Computed values

HSE06 on r²SCAN+rVV10 geometries predicts that γ-InSe (R3m) with Br on 3.12% of the Se sites (5.3×10²⁰ cm⁻³) (bulk layered crystal, periodic array of neutral dopants, site beside 3 In (in its layer's upper half, along z), at the undoped r2SCAN+rVV10 lattice, site symmetry 3m, no spin-orbit coupling) (remark: this method missed its lab check; another form is close in energy, and other methods may prefer it) has a calculated change in the band gap on doping (between the host-like band edges) of -0.029 eV.

LAK on r²SCAN+rVV10 geometries gives Se-site-doped 2H-WSe2 (P63/mmc) with an atomic ratio Cl/(Se + Cl) of 1% (3.2×10²⁰ cm⁻³) (bulk layered crystal, periodic array of neutral dopants, at the undoped r2SCAN+rVV10 lattice, no spin-orbit coupling) (remark: the same calculation in HSE06 missed its lab check) a calculated change in the band gap on doping (between the host-like band edges) of -0.027 eV.

TASK on r²SCAN+rVV10 geometries predicts that 2H-WSe2 (P63/mmc) containing 2.0×10²¹ cm⁻³ substitutional F_Se defects (6.25% of Se sites) (bulk layered crystal, periodic array of neutral dopants, at the undoped r2SCAN+rVV10 lattice, site symmetry m, no spin-orbit coupling) (remark: not checked against measurements; another form is close in energy, and other methods may prefer it; other states lie between the host-like edges) has a calculated change in the band gap on doping (between the host-like band edges) of 0.080 eV.

TASK on r²SCAN geometries gives Si3Ge (space group P-4m2) in which S replaces 2.08% of the Si atoms (7.5×10²⁰ cm⁻³) (ordered alloy, periodic array of neutral dopants, site beside 2 Si and 2 Ge, at the undoped r2SCAN lattice, site symmetry mm2, no spin-orbit coupling) (remark: not checked against measurements; another form is close in energy, and other methods may prefer it; its carriers are neither clearly free nor bound) a calculated change in the band gap on doping (between the host-like band edges) of 0.024 eV.

TASK on r²SCAN geometries gives SiC (polytype 4H, P63mc) with 7.6×10²⁰ cm⁻³ of Se impurities at 1.56% occupancy of the C sublattice (periodic array of neutral dopants, site beside 4 Si (hexagonal), at the undoped r2SCAN lattice, site symmetry m, no spin-orbit coupling) (remark: not checked against measurements; another form is close in energy, and other methods may prefer it; other states lie between the host-like edges) a calculated change in the band gap on doping (between the host-like band edges) of -0.020 eV.

TASK on r²SCAN geometries predicts that SiGe:V (F-43m, N_V = 3.7×10²⁰ cm⁻³, 1.56% of Ge sites) (ordered alloy, periodic array of neutral dopants, at the undoped r2SCAN lattice, no spin-orbit coupling) (remark: the same calculation in HSE06 missed its lab check) has a calculated change in the band gap on doping (between the host-like band edges) of 0.056 eV.

r²SCAN on r²SCAN+rVV10 geometries gives Te-site-doped 2H-MoTe2 (P63/mmc) with an atomic ratio As/(Te + As) of 1% (2.6×10²⁰ cm⁻³) (bulk layered crystal, periodic array of neutral dopants, at the undoped r2SCAN+rVV10 lattice, no spin-orbit coupling) (remark: the same calculation in HSE06 missed its lab check) a calculated change in the band gap on doping (between the host-like band edges) of -0.046 eV.

LAK on r²SCAN geometries predicts that ZnO (P63mc) with Ca on 1.39% of the Zn sites (5.9×10²⁰ cm⁻³) (periodic array of neutral dopants, at the undoped r2SCAN lattice, no spin-orbit coupling) (remark: the same calculation in HSE06 missed its lab check) has a calculated change in the band gap on doping (between the host-like band edges) of 0.044 eV.